Simulation summary

Task: estimate the PBE result for ordered Cd0.5Zn0.5O (space group Cm) (-2% (001) biaxial strain).
Answer: energy relative to the unstrained cell 4.572 meV/atom and mean in-plane stress, positive in tension -2.438 GPa

Task: estimate the MACE-MPA-0 (machine-learned potential) result for ordered LiCl0.75Br0.25 (space group C2/m) (+3% (001) biaxial strain).
Answer: energy relative to the unstrained cell 5.481 meV/atom and mean in-plane stress, positive in tension 1.442 GPa

Task: estimate the PET-MAD-S 1.6 (machine-learned potential) result for TiVGeSi3 (space group C2) (uniaxially strained by +1.6% along [001]).
Answer: energy relative to the unstrained cell 3.508 meV/atom and uniaxial stress, positive in tension 5.052 GPa

Task: estimate the MACE-MPA-0 (machine-learned potential) result for ordered Hg0.5Zn0.5Se (space group P3m1) (+1.6% (10-10) biaxial strain).
Answer: energy relative to the unstrained cell 3.228 meV/atom and mean in-plane stress, positive in tension 1.188 GPa

Task: estimate the CHGNet 0.3.0 (machine-learned potential) result for CoCu (space group P-6m2) (+1.6% (10-10) biaxial strain).
Answer: energy relative to the unstrained cell 2.792 meV/atom and mean in-plane stress, positive in tension 2.873 GPa

Q: What does PBEsol give for ordered Cd0.8Hg0.2Te (space group R3m) (under biaxial strain of +1.6% in the (0001) plane, other dimensions fixed)?
A: The energy relative to the unstrained cell is 4.593 meV/atom and the mean in-plane stress, positive in tension is 1.435 GPa.

Task: estimate the PBEsol result for SrCdZnAs2 (space group P3m1) (+1% (0001) biaxial strain).
Answer: energy relative to the unstrained cell 1.676 meV/atom and mean in-plane stress, positive in tension 1.116 GPa

Q: What does EAM (force field) give for CuFe2Co2Ni7 (space group P-4m2) (+1.12% shear, axes [110] and [001])?
A: The energy relative to the unstrained cell is 0.495 meV/atom and the shear stress is 1.270 GPa.

Q: What does MACE-MPA-0 (machine-learned potential) give for Co2Ni2GeSi3 (space group Pm) (-4.5% biaxial strain in the (100) plane, other dimensions held)?
A: The energy relative to the unstrained cell is 68.80 meV/atom and the mean in-plane stress, positive in tension is -22.78 GPa.

Task: estimate the GFN1-xTB (tight binding) result for Ga5P3As2 (space group R3m) (-4.5% uniaxial strain along [1-100], other dimensions held).
Answer: energy relative to the unstrained cell 18.24 meV/atom and uniaxial stress, positive in tension -5.864 GPa

Q: What does r2SCAN give for Y6ScInN8 (space group C2/m) (uniaxial ε_[100] = +4.5%, ε_⊥ = 0) (remark: doubtful)?
A: The energy relative to the unstrained cell is 29.06 meV/atom.

Task: estimate the PBE+D3(BJ) result for B1 barium monotelluride (uniaxially strained by -3% along [111]).
Answer: energy relative to the unstrained cell 3.349 meV/atom and uniaxial stress, positive in tension -0.787 GPa

Q: What does GFN1-xTB (tight binding) give for ordered Sn0.1Ge0.1Si0.8 (space group R3m) (under biaxial strain of +1.5% in the (0001) plane, other dimensions fixed)?
A: The energy relative to the unstrained cell is 5.621 meV/atom and the mean in-plane stress, positive in tension is 2.495 GPa.

Task: estimate the PET-OMat-S+D3(BJ) (machine-learned potential) result for ordered Ga0.5Al0.5Bi (space group P-4m2) (uniaxially strained by -2% along [001]).
Answer: energy relative to the unstrained cell 1.441 meV/atom and uniaxial stress, positive in tension -0.729 GPa

Task: estimate the PBE result for In2GaAs3 (space group Cc) (+4.5% shear, axes [001] and [010]).
Answer: energy relative to the unstrained cell 5.304 meV/atom and shear stress 1.411 GPa

Task: estimate the RPBE result for AlBNAs (space group R3m) (-2.25% (0001) biaxial strain).
Answer: energy relative to the unstrained cell 15.88 meV/atom and mean in-plane stress, positive in tension -9.084 GPa

Q: What does PBE give for In5AlSb6 (space group Cm) (uniaxially strained by +1.5% along [010])?
A: The energy relative to the unstrained cell is 0.986 meV/atom and the uniaxial stress, positive in tension is 0.674 GPa.

Task: estimate the LDA result for CdHgZnS3 (space group P3m1) (-3.6% (0001) biaxial strain).
Answer: energy relative to the unstrained cell 20.00 meV/atom and mean in-plane stress, positive in tension -4.013 GPa

Task: estimate the PET-MAD-S 1.6 (machine-learned potential) result for SnCuPF (space group P4/mmm) (+4.5% shear, axes [001] and [100]).
Answer: energy relative to the unstrained cell 2.047 meV/atom and shear stress 0.849 GPa

Task: estimate the SevenNet-0 (machine-learned potential) result for ordered Sc0.8In0.2N (space group R-3m) (-1.6% (0001) biaxial strain).
Answer: energy relative to the unstrained cell 6.873 meV/atom and mean in-plane stress, positive in tension -5.900 GPa

Q: What does MACE-MPA-0 (machine-learned potential) give for BaSr2Ru3O9 (space group P4/mmm) (uniaxially strained by -2% along [100])?
A: The energy relative to the unstrained cell is 2.213 meV/atom and the uniaxial stress, positive in tension is -2.748 GPa.

Q: What does PET-MAD-S 1.6 (machine-learned potential) give for RbCu4Te3 (space group P4/mmm) (under biaxial strain of +4.5% in the (001) plane, other dimensions fixed)?
A: The energy relative to the unstrained cell is 22.41 meV/atom and the mean in-plane stress, positive in tension is 2.941 GPa.

Task: estimate the SevenNet-0 (machine-learned potential) result for ordered Ge0.1Si0.9 (space group R3m) (-3% (0001) biaxial strain).
Answer: energy relative to the unstrained cell 21.16 meV/atom and mean in-plane stress, positive in tension -5.396 GPa

Task: estimate the PET-OMat-S (machine-learned potential) result for ordered Ga0.75Al0.25Sb (space group R3m) (uniaxially strained by +2% along [0001]).
Answer: energy relative to the unstrained cell 3.202 meV/atom and uniaxial stress, positive in tension 1.677 GPa